Relaxed structures from a DFT study of a neutral S atom on Si's site in clean Si(001)-2×1, strained by −3.0% in its plane

They can include metastable forms and reference structures, such as a clean host or a free molecule. Learned potentials proposed many of the starting structures, and made any amorphous part.

A slab (H32SSi223), relaxed in r2SCAN+rVV10 with the first 64 atoms held:
256
Lattice="14.9135 0 0 0 14.9135 0 0 0 32.5" pbc="T T F"
H 1.111 1.864 6
H 2.618 1.864 6
H 4.839 1.864 6
H 6.346 1.864 6
H 8.568 1.864 6
H 10.074 1.864 6
H 12.296 1.864 6
H 13.803 1.864 6
H 1.111 5.593 6
H 2.618 5.593 6
H 4.839 5.593 6
H 6.346 5.593 6
H 8.568 5.593 6
H 10.074 5.593 6
H 12.296 5.593 6
H 13.803 5.593 6
H 1.111 9.321 6
H 2.618 9.321 6
H 4.839 9.321 6
H 6.346 9.321 6
H 8.568 9.321 6
H 10.074 9.321 6
H 12.296 9.321 6
H 13.803 9.321 6
H 1.111 13.049 6
H 2.618 13.049 6
H 4.839 13.049 6
H 6.346 13.049 6
H 8.568 13.049 6
H 10.074 13.049 6
H 12.296 13.049 6
H 13.803 13.049 6
Si 0 1.864 6.993
Si 3.728 1.864 6.993
Si 7.457 1.864 6.993
Si 11.185 1.864 6.993
Si 0 5.593 6.993
Si 3.728 5.593 6.993
Si 7.457 5.593 6.993
Si 11.185 5.593 6.993
Si 0 9.321 6.993
Si 3.728 9.321 6.993
Si 7.457 9.321 6.993
Si 11.185 9.321 6.993
Si 0 13.049 6.993
Si 3.728 13.049 6.993
Si 7.457 13.049 6.993
Si 11.185 13.049 6.993
Si 0 0 8.38
Si 3.728 0 8.38
Si 7.457 0 8.38
Si 11.185 0 8.38
Si 0 3.728 8.38
Si 3.728 3.728 8.38
Si 7.457 3.728 8.38
Si 11.185 3.728 8.38
Si 0 7.457 8.38
Si 3.728 7.457 8.38
Si 7.457 7.457 8.38
Si 11.185 7.457 8.38
Si 0 11.185 8.38
Si 3.728 11.185 8.38
Si 7.457 11.185 8.38
Si 11.185 11.185 8.38
Si 1.865 0.001 9.767
Si 13.05 0 9.771
Si 1.865 3.728 9.766
Si 5.592 3.727 9.77
Si 9.32 3.727 9.763
Si 13.049 3.728 9.772
Si 1.865 7.456 9.766
Si 5.593 7.457 9.77
Si 9.321 7.458 9.763
Si 13.049 7.457 9.772
Si 1.865 11.181 9.767
Si 5.591 11.187 9.77
Si 9.321 11.187 9.763
Si 13.05 11.189 9.77
Si 5.591 14.912 9.771
Si 9.321 14.912 9.763
Si 9.322 1.863 11.146
Si 9.322 5.592 11.145
Si 9.324 9.323 11.146
Si 1.861 13.048 11.149
Si 1.866 1.867 11.156
Si 5.588 1.863 11.161
Si 13.05 1.864 11.163
Si 1.864 5.592 11.153
Si 5.59 5.592 11.16
Si 13.05 5.592 11.163
Si 1.869 9.316 11.157
Si 5.59 9.322 11.16
Si 13.055 9.324 11.159
Si 5.588 13.049 11.164
Si 9.319 13.05 11.15
Si 13.046 13.051 11.164
Si 0.006 1.864 12.548
Si 7.461 1.855 12.536
Si 11.176 1.862 12.543
Si 0.007 5.591 12.548
Si 3.723 5.591 12.549
Si 7.464 5.591 12.538
Si 11.175 5.593 12.544
Si 0.009 9.32 12.548
Si 7.464 9.331 12.535
Si 11.182 9.329 12.537
Si 0.005 13.048 12.546
Si 3.716 13.048 12.546
Si 7.461 13.049 12.544
Si 11.173 13.052 12.547
Si 3.725 1.867 12.556
Si 3.729 9.313 12.557
Si 0.004 -0.001 13.936
Si 7.46 -0.001 13.934
Si 11.162 0.002 13.938
Si 0.015 3.728 13.939
Si 3.72 3.738 13.95
Si 7.472 3.722 13.919
Si 11.178 3.729 13.932
Si 0.012 7.455 13.936
Si 7.469 7.463 13.915
Si 11.182 7.463 13.922
Si 0.012 11.184 13.937
Si 3.711 11.184 13.936
Si 7.469 11.186 13.935
Si 11.172 11.187 13.934
Si 3.703 14.911 13.938
Si 3.72 7.442 13.953
Si 13.04 -0.001 15.3
Si 5.618 3.711 15.308
Si 9.314 3.705 15.336
Si 13.048 3.725 15.302
Si 5.618 7.463 15.31
Si 9.317 7.494 15.319
Si 13.046 7.459 15.3
Si 5.591 11.188 15.296
Si 9.32 11.192 15.349
Si 13.047 11.186 15.3
Si 5.582 14.906 15.297
Si 9.307 0 15.351
Si 1.866 3.723 15.358
Si 1.861 7.456 15.357
Si 1.862 11.184 15.353
Si 1.851 14.911 15.354
Si 9.402 5.609 16.643
Si 5.573 1.851 16.686
Si 13.041 1.861 16.681
Si 5.56 5.585 16.67
Si 13.032 5.592 16.673
Si 5.574 9.327 16.68
Si 9.321 9.328 16.749
Si 13.044 9.322 16.68
Si 5.581 13.046 16.682
Si 13.042 13.049 16.679
Si 1.851 1.859 16.756
Si 9.315 1.862 16.757
Si 1.871 5.589 16.75
Si 1.853 9.32 16.754
Si 1.853 13.047 16.754
Si 9.312 13.052 16.755
Si 3.748 1.853 18.113
Si 7.406 1.88 18.096
Si 11.214 1.857 18.108
Si 14.864 1.864 18.111
Si 3.767 5.588 18.14
S 7.405 5.579 18.114
Si 11.203 5.597 18.119
Si 14.87 5.587 18.108
Si 3.75 9.317 18.109
Si 7.41 9.298 18.085
Si 11.216 9.321 18.105
Si 14.867 9.323 18.109
Si 3.752 13.048 18.107
Si 7.407 13.041 18.105
Si 14.867 13.045 18.107
Si 11.214 13.054 18.104
Si 7.406 0.006 19.499
Si 3.738 3.713 19.504
Si 11.209 3.724 19.49
Si 14.819 3.727 19.503
Si 3.779 7.461 19.509
Si 7.401 7.477 19.54
Si 11.255 7.461 19.503
Si 14.862 7.453 19.489
Si 3.751 11.182 19.493
Si 7.367 11.163 19.504
Si 11.213 11.188 19.488
Si 14.826 11.184 19.503
Si 3.789 14.905 19.507
Si 11.25 14.91 19.505
Si 14.864 14.91 19.493
Si 7.344 3.682 19.577
Si 1.821 3.72 20.79
Si 9.301 3.756 20.784
Si 1.857 7.45 20.786
Si 9.337 7.421 20.778
Si 1.834 11.178 20.779
Si 9.293 11.186 20.769
Si 1.865 14.908 20.782
Si 9.325 14.91 20.777
Si 5.511 3.73 21.024
Si 13.003 3.731 20.996
Si 5.584 7.426 21.004
Si 13.07 7.452 20.997
Si 5.547 11.174 20.991
Si 13.006 11.183 20.99
Si 5.606 14.907 20.995
Si 13.068 14.911 20.994
Si 9.283 1.867 22.128
Si 1.844 9.317 22.148
Si 9.284 9.316 22.117
Si 1.851 13.041 22.144
Si 9.304 13.045 22.149
Si 1.84 1.854 22.154
Si 1.845 5.586 22.153
Si 9.304 5.591 22.188
Si 5.57 1.848 22.428
Si 13.033 1.864 22.414
Si 13.031 5.591 22.425
Si 5.575 9.31 22.414
Si 13.031 9.32 22.413
Si 5.578 13.039 22.419
Si 13.036 13.045 22.417
Si 5.566 5.584 22.455
Si 3.608 1.733 23.711
Si 11.063 1.761 23.676
Si 0.07 1.98 23.71
Si 7.534 1.97 23.696
Si 0.076 5.472 23.706
Si 7.528 5.459 23.731
Si 3.6 5.703 23.721
Si 11.083 5.718 23.726
Si 3.614 9.186 23.701
Si 11.058 9.198 23.671
Si 0.072 9.438 23.703
Si 7.537 9.413 23.685
Si 0.084 12.928 23.693
Si 7.534 12.914 23.702
Si 3.617 13.16 23.698
Si 11.077 13.165 23.697
Si 2.732 11.175 24.45
Si 10.186 11.182 24.445
Si 8.416 14.898 24.449
Si 2.716 3.715 24.467
Si 10.183 3.735 24.46
Si 8.429 7.441 24.466
Si 0.964 7.456 24.458
Si 0.96 14.911 24.464
Si 10.619 0.013 25.202
Si 0.514 3.725 25.242
Si 7.982 3.703 25.245
Si 3.163 7.454 25.249
Si 10.632 7.478 25.24
Si 0.531 11.184 25.231
Si 7.984 11.159 25.218
Si 3.164 14.898 25.241

A slab (H32SSi223), relaxed in r2SCAN+rVV10 with the first 64 atoms held:
256
Lattice="14.9135 0 0 0 14.9135 0 0 0 32.5" pbc="T T F"
H 1.111 1.864 6
H 2.618 1.864 6
H 4.839 1.864 6
H 6.346 1.864 6
H 8.568 1.864 6
H 10.074 1.864 6
H 12.296 1.864 6
H 13.803 1.864 6
H 1.111 5.593 6
H 2.618 5.593 6
H 4.839 5.593 6
H 6.346 5.593 6
H 8.568 5.593 6
H 10.074 5.593 6
H 12.296 5.593 6
H 13.803 5.593 6
H 1.111 9.321 6
H 2.618 9.321 6
H 4.839 9.321 6
H 6.346 9.321 6
H 8.568 9.321 6
H 10.074 9.321 6
H 12.296 9.321 6
H 13.803 9.321 6
H 1.111 13.049 6
H 2.618 13.049 6
H 4.839 13.049 6
H 6.346 13.049 6
H 8.568 13.049 6
H 10.074 13.049 6
H 12.296 13.049 6
H 13.803 13.049 6
Si 0 1.864 6.993
Si 3.728 1.864 6.993
Si 7.457 1.864 6.993
Si 11.185 1.864 6.993
Si 0 5.593 6.993
Si 3.728 5.593 6.993
Si 7.457 5.593 6.993
Si 11.185 5.593 6.993
Si 0 9.321 6.993
Si 3.728 9.321 6.993
Si 7.457 9.321 6.993
Si 11.185 9.321 6.993
Si 0 13.049 6.993
Si 3.728 13.049 6.993
Si 7.457 13.049 6.993
Si 11.185 13.049 6.993
Si 0 0 8.38
Si 3.728 0 8.38
Si 7.457 0 8.38
Si 11.185 0 8.38
Si 0 3.728 8.38
Si 3.728 3.728 8.38
Si 7.457 3.728 8.38
Si 11.185 3.728 8.38
Si 0 7.457 8.38
Si 3.728 7.457 8.38
Si 7.457 7.457 8.38
Si 11.185 7.457 8.38
Si 0 11.185 8.38
Si 3.728 11.185 8.38
Si 7.457 11.185 8.38
Si 11.185 11.185 8.38
Si 1.865 0 9.764
Si 5.594 0.002 9.773
Si 9.321 -0.001 9.766
Si 13.05 -0.001 9.771
Si 1.865 3.726 9.764
Si 5.597 3.727 9.774
Si 9.317 3.726 9.769
Si 13.05 3.726 9.772
Si 1.864 7.457 9.765
Si 5.589 7.459 9.762
Si 9.323 7.455 9.758
Si 13.049 7.455 9.773
Si 1.865 11.189 9.763
Si 5.596 11.194 9.769
Si 9.317 11.183 9.773
Si 13.049 11.185 9.773
Si 1.859 5.592 11.147
Si 1.856 9.323 11.147
Si 5.564 9.317 11.15
Si 1.868 1.863 11.15
Si 5.598 1.867 11.169
Si 9.329 1.864 11.155
Si 13.055 1.862 11.164
Si 5.571 5.605 11.158
Si 9.338 5.605 11.151
Si 13.053 5.591 11.164
Si 9.333 9.304 11.155
Si 13.05 9.318 11.164
Si 9.327 13.047 11.155
Si 13.054 13.049 11.165
Si 1.868 13.051 11.151
Si 5.596 13.05 11.169
Si 0.013 1.862 12.547
Si 3.724 1.862 12.547
Si 7.473 1.882 12.546
Si 0.01 5.591 12.55
Si 3.711 5.583 12.546
Si 7.455 5.551 12.495
Si 0.006 9.321 12.549
Si 3.71 9.332 12.543
Si 7.441 9.366 12.489
Si 7.471 13.034 12.547
Si 11.184 13.05 12.55
Si 0.013 13.051 12.548
Si 3.723 13.052 12.548
Si 11.186 1.861 12.55
Si 11.185 5.586 12.552
Si 11.183 9.324 12.553
Si 0.025 0 13.939
Si 3.726 0.001 13.941
Si 7.484 0.001 13.943
Si 11.185 -0.001 13.942
Si 0.018 3.725 13.936
Si 3.715 3.723 13.939
Si 11.179 3.723 13.943
Si 0.028 7.456 13.934
Si 3.745 7.459 13.911
S 7.475 7.459 13.912
Si 11.17 7.454 13.931
Si 0.017 11.186 13.935
Si 3.715 11.19 13.94
Si 11.178 11.188 13.942
Si 7.478 3.747 13.962
Si 7.473 11.167 13.96
Si 5.606 0.002 15.302
Si 13.063 -0.001 15.305
Si 5.591 3.717 15.305
Si 13.058 3.724 15.305
Si 5.573 7.463 15.341
Si 13.052 7.456 15.308
Si 5.59 11.197 15.307
Si 13.057 11.187 15.304
Si 1.877 0 15.356
Si 1.866 3.724 15.356
Si 9.334 3.719 15.366
Si 1.898 7.456 15.355
Si 1.865 11.187 15.356
Si 9.332 11.188 15.362
Si 9.337 14.91 15.358
Si 9.422 7.444 15.466
Si 5.607 1.859 16.691
Si 13.062 1.861 16.685
Si 5.638 5.578 16.679
Si 13.065 5.59 16.681
Si 5.63 9.341 16.685
Si 13.061 9.322 16.681
Si 13.061 13.05 16.686
Si 5.605 13.057 16.69
Si 1.876 1.862 16.759
Si 9.335 1.855 16.766
Si 1.885 5.59 16.75
Si 9.335 5.559 16.786
Si 1.882 9.321 16.752
Si 9.328 9.341 16.777
Si 1.875 13.051 16.756
Si 9.332 13.05 16.763
Si 3.778 1.866 18.112
Si 7.434 1.858 18.116
Si 11.239 1.863 18.115
Si 14.889 1.859 18.111
Si 3.791 5.6 18.094
Si 7.44 5.584 18.131
Si 11.25 5.586 18.118
Si 14.896 5.595 18.106
Si 3.784 9.317 18.101
Si 7.436 9.324 18.129
Si 11.243 9.324 18.113
Si 14.892 9.315 18.105
Si 3.775 13.05 18.111
Si 11.236 13.045 18.112
Si 7.432 13.051 18.115
Si 14.889 13.051 18.11
Si 3.779 0 19.499
Si 3.835 3.733 19.499
Si 7.442 3.717 19.51
Si 11.288 3.722 19.514
Si 14.896 3.728 19.493
Si 3.79 7.457 19.49
Si 7.397 7.455 19.513
Si 11.236 7.456 19.496
Si 14.852 7.455 19.502
Si 3.829 11.184 19.5
Si 7.436 11.191 19.508
Si 11.281 11.186 19.511
Si 14.893 11.182 19.491
Si 7.394 14.911 19.513
Si 11.238 14.911 19.499
Si 14.849 14.912 19.507
Si 1.859 0 20.78
Si 9.319 0 20.784
Si 1.906 3.731 20.77
Si 9.365 3.725 20.787
Si 1.867 7.456 20.77
Si 9.321 7.457 20.786
Si 1.901 11.18 20.772
Si 9.359 11.186 20.786
Si 5.576 -0.001 21.001
Si 5.642 3.726 21.003
Si 13.107 3.725 21.002
Si 5.579 7.455 21.001
Si 13.035 7.455 20.994
Si 5.638 11.186 21.002
Si 13.103 11.182 20.999
Si 13.035 14.91 21
Si 1.889 1.867 22.145
Si 1.886 5.593 22.138
Si 9.341 5.591 22.149
Si 1.888 9.318 22.143
Si 1.883 13.044 22.14
Si 9.341 13.05 22.15
Si 9.346 1.862 22.155
Si 9.34 9.322 22.153
Si 5.612 1.862 22.427
Si 13.074 1.861 22.425
Si 5.614 5.591 22.425
Si 13.069 5.591 22.42
Si 5.613 9.321 22.425
Si 13.069 9.318 22.422
Si 5.61 13.049 22.426
Si 13.071 13.044 22.423
Si 0.12 1.738 23.706
Si 7.574 1.742 23.709
Si 3.653 1.988 23.71
Si 11.116 1.982 23.71
Si 3.651 5.48 23.7
Si 11.111 5.475 23.705
Si 0.119 5.709 23.696
Si 7.573 5.709 23.709
Si 0.118 9.194 23.702
Si 7.57 9.201 23.711
Si 3.653 9.444 23.706
Si 11.111 9.438 23.708
Si 3.648 12.934 23.7
Si 11.111 12.929 23.705
Si 0.118 13.164 23.702
Si 7.572 13.167 23.706
Si 1.011 3.724 24.45
Si 1.017 11.178 24.445
Si 2.762 0.004 24.462
Si 10.222 -0.001 24.459
Si 8.468 3.726 24.458
Si 2.756 7.462 24.454
Si 10.216 7.456 24.459
Si 8.467 11.183 24.457
Si 3.21 3.737 25.238
Si 10.669 3.729 25.239
Si 0.556 7.45 25.239
Si 8.015 7.453 25.244
Si 3.212 11.19 25.238
Si 10.668 11.185 25.241
Si 0.563 14.907 25.237
Si 8.02 14.91 25.243

A slab (H32SSi223), relaxed in r2SCAN+rVV10 with the first 64 atoms held:
256
Lattice="14.9135 0 0 0 14.9135 0 0 0 32.5" pbc="T T F"
H 1.111 1.864 6
H 2.618 1.864 6
H 4.839 1.864 6
H 6.346 1.864 6
H 8.568 1.864 6
H 10.074 1.864 6
H 12.296 1.864 6
H 13.803 1.864 6
H 1.111 5.593 6
H 2.618 5.593 6
H 4.839 5.593 6
H 6.346 5.593 6
H 8.568 5.593 6
H 10.074 5.593 6
H 12.296 5.593 6
H 13.803 5.593 6
H 1.111 9.321 6
H 2.618 9.321 6
H 4.839 9.321 6
H 6.346 9.321 6
H 8.568 9.321 6
H 10.074 9.321 6
H 12.296 9.321 6
H 13.803 9.321 6
H 1.111 13.049 6
H 2.618 13.049 6
H 4.839 13.049 6
H 6.346 13.049 6
H 8.568 13.049 6
H 10.074 13.049 6
H 12.296 13.049 6
H 13.803 13.049 6
Si 0 1.864 6.993
Si 3.728 1.864 6.993
Si 7.457 1.864 6.993
Si 11.185 1.864 6.993
Si 0 5.593 6.993
Si 3.728 5.593 6.993
Si 7.457 5.593 6.993
Si 11.185 5.593 6.993
Si 0 9.321 6.993
Si 3.728 9.321 6.993
Si 7.457 9.321 6.993
Si 11.185 9.321 6.993
Si 0 13.049 6.993
Si 3.728 13.049 6.993
Si 7.457 13.049 6.993
Si 11.185 13.049 6.993
Si 0 0 8.38
Si 3.728 0 8.38
Si 7.457 0 8.38
Si 11.185 0 8.38
Si 0 3.728 8.38
Si 3.728 3.728 8.38
Si 7.457 3.728 8.38
Si 11.185 3.728 8.38
Si 0 7.457 8.38
Si 3.728 7.457 8.38
Si 7.457 7.457 8.38
Si 11.185 7.457 8.38
Si 0 11.185 8.38
Si 3.728 11.185 8.38
Si 7.457 11.185 8.38
Si 11.185 11.185 8.38
Si 1.864 -0.001 9.764
Si 5.593 0 9.772
Si 9.321 0 9.764
Si 13.05 0 9.771
Si 1.864 3.728 9.764
Si 5.592 3.728 9.772
Si 9.321 3.728 9.764
Si 13.049 3.728 9.772
Si 1.864 7.457 9.764
Si 5.593 7.457 9.772
Si 9.321 7.457 9.764
Si 13.05 7.457 9.771
Si 1.864 11.186 9.764
Si 5.592 11.185 9.772
Si 9.321 11.186 9.764
Si 13.049 11.185 9.772
Si 1.863 1.864 11.148
Si 9.322 1.864 11.149
Si 1.863 5.593 11.149
Si 9.322 5.593 11.149
Si 1.863 9.321 11.149
Si 9.322 9.321 11.149
Si 5.593 1.864 11.163
Si 13.05 1.864 11.163
Si 5.592 5.592 11.164
Si 13.05 5.593 11.163
Si 5.592 9.321 11.163
Si 13.05 9.321 11.163
Si 1.861 13.05 11.15
Si 5.592 13.049 11.164
Si 9.322 13.05 11.15
Si 13.05 13.05 11.163
Si 0.008 1.863 12.545
Si 3.719 1.863 12.543
Si 7.466 1.863 12.544
Si 11.178 1.864 12.545
Si 0.008 5.592 12.547
Si 3.719 5.593 12.545
Si 7.466 5.592 12.545
Si 11.178 5.593 12.545
Si 0.007 9.321 12.546
Si 3.719 9.322 12.544
Si 7.465 9.322 12.545
Si 11.178 9.322 12.545
Si 0.006 13.049 12.549
Si 7.466 13.049 12.545
Si 3.718 13.05 12.544
Si 11.18 13.05 12.546
Si 0.009 0.001 13.938
Si 3.71 0.001 13.934
Si 7.469 -0.001 13.935
Si 11.171 0.001 13.936
Si 0.017 3.726 13.936
Si 3.716 3.727 13.932
Si 7.476 3.727 13.933
Si 11.178 3.728 13.934
Si 0.01 7.457 13.935
Si 3.709 7.458 13.934
Si 7.467 7.457 13.933
Si 11.169 7.457 13.935
Si 0.013 11.184 13.938
Si 3.713 11.186 13.932
Si 7.475 11.186 13.935
Si 11.178 11.186 13.935
Si 13.046 0.004 15.305
Si 5.596 3.724 15.29
Si 9.328 3.725 15.349
Si 13.054 3.726 15.301
Si 5.588 7.459 15.294
Si 9.317 7.458 15.349
Si 13.046 7.458 15.3
Si 5.593 11.189 15.291
Si 9.329 11.188 15.349
Si 13.051 11.184 15.306
Si 5.588 14.911 15.294
Si 9.32 14.911 15.35
Si 1.859 0 15.351
Si 1.868 3.726 15.351
Si 1.859 7.458 15.352
Si 1.864 11.186 15.351
Si 5.594 1.862 16.672
Si 9.329 1.861 16.749
Si 13.049 1.867 16.69
Si 1.862 5.591 16.749
Si 5.591 5.589 16.665
Si 9.325 5.591 16.745
Si 13.053 5.592 16.676
Si 5.589 9.327 16.67
Si 9.324 9.323 16.747
Si 13.045 9.317 16.687
Si 5.591 13.048 16.675
Si 13.049 13.052 16.682
Si 1.863 1.863 16.754
Si 1.859 9.323 16.752
Si 9.325 13.049 16.753
Si 1.862 13.05 16.751
Si 3.769 1.855 18.1
Si 7.425 1.853 18.092
Si 11.221 1.86 18.118
Si 14.878 1.868 18.115
Si 3.768 5.592 18.095
Si 7.418 5.588 18.087
Si 11.225 5.591 18.1
Si 14.878 5.59 18.107
Si 3.764 9.329 18.098
Si 7.418 9.339 18.089
Si 11.215 9.319 18.114
Si 14.874 9.322 18.112
Si 3.763 13.047 18.1
Si 7.42 13.044 18.098
Si 11.224 13.055 18.111
Si 14.877 13.054 18.107
Si 11.259 -0.001 19.515
Si 14.869 0.002 19.503
Si 3.763 3.727 19.48
Si 7.39 3.721 19.473
Si 11.225 3.735 19.498
Si 14.837 3.733 19.507
Si 11.258 7.445 19.5
Si 3.8 7.459 19.478
Si 7.416 7.463 19.454
Si 14.876 7.453 19.498
Si 3.77 11.188 19.496
Si 7.383 11.189 19.499
Si 11.217 11.19 19.497
Si 14.834 11.191 19.497
Si 3.807 14.906 19.494
Si 7.425 14.906 19.485
Si 1.886 0.003 20.77
Si 1.854 3.733 20.776
Si 9.292 3.701 20.775
Si 1.892 7.464 20.771
Si 9.318 7.474 20.757
Si 1.843 11.19 20.771
Si 9.3 11.185 20.783
Si 9.332 14.908 20.786
Si 13.073 0.008 21.012
Si 5.58 3.683 20.962
Si 13.022 3.725 21.001
Si 5.624 7.505 20.955
Si 13.072 7.452 20.993
Si 5.571 11.184 20.994
Si 13.021 11.193 20.988
Si 5.626 14.898 20.978
Si 1.869 1.866 22.142
Si 1.92 5.601 22.142
Si 9.362 5.594 22.089
Si 1.871 9.327 22.142
Si 9.282 9.318 22.135
Si 1.864 13.054 22.141
Si 9.343 1.852 22.156
Si 9.313 13.045 22.161
Si 5.579 5.597 22.304
Si 5.606 1.837 22.41
Si 13.032 1.873 22.445
Si 13.041 5.593 22.422
Si 5.622 9.332 22.432
Si 13.061 9.323 22.403
Si 5.608 13.048 22.425
Si 13.037 13.048 22.429
S 7.571 5.602 23.468
Si 3.649 1.729 23.694
Si 11.064 1.802 23.722
Si 0.099 1.988 23.703
Si 7.559 2.002 23.685
Si 0.121 5.477 23.695
Si 11.049 5.607 23.713
Si 3.704 5.713 23.736
Si 3.651 9.203 23.694
Si 7.584 9.269 23.707
Si 11.084 9.283 23.65
Si 0.098 9.441 23.705
Si 0.091 12.933 23.703
Si 7.553 12.928 23.739
Si 3.64 13.166 23.696
Si 11.083 13.18 23.726
Si 0.997 0.001 24.446
Si 2.777 3.719 24.442
Si 1.013 7.461 24.444
Si 2.743 11.182 24.444
Si 8.472 0.023 24.471
Si 10.145 11.216 24.461
Si 10.299 3.715 24.803
Si 10.245 7.469 24.839
Si 7.911 3.878 25.133
Si 7.848 7.357 25.123
Si 10.671 0.028 25.232
Si 0.577 3.735 25.233
Si 3.217 7.471 25.246
Si 7.954 11.103 25.206
Si 0.543 11.188 25.236
Si 3.198 14.907 25.238
